{"compound": "adsorbed O monomer on ML 1T-PtSe2", "method": "transition-state theory on rev-vdW-DF2", "remark": "the same calculation in r2SCAN+rVV10 missed its lab check on barriers; the prefactor is assumed, and may be tenfold off", "site-to-site jump frequency per path along the easiest direction at 25 °C [s⁻¹]": 9.9e-07, "site-to-site jump frequency per path along the easiest direction at 100 °C [s⁻¹]": 0.0074, "site-to-site jump frequency per path along the easiest direction at 250 °C [s⁻¹]": 210, "site-to-site jump frequency per path along the easiest direction at 400 °C [s⁻¹]": 66000}
{"compound": "isolated Ir atom adsorbed on 1L-WS2 at +3% biaxial strain", "method": "transition-state theory on HSE06//r2SCAN+rVV10 with r2SCAN+rVV10's prefactor", "remark": "the same calculation in r2SCAN+rVV10 missed its lab check on barriers", "site-to-site jump frequency per path along the easiest direction at 25 °C [s⁻¹]": 1.6e-05, "site-to-site jump frequency per path along the easiest direction at 100 °C [s⁻¹]": 0.060, "site-to-site jump frequency per path along the easiest direction at 250 °C [s⁻¹]": 700, "site-to-site jump frequency per path along the easiest direction at 400 °C [s⁻¹]": 130000}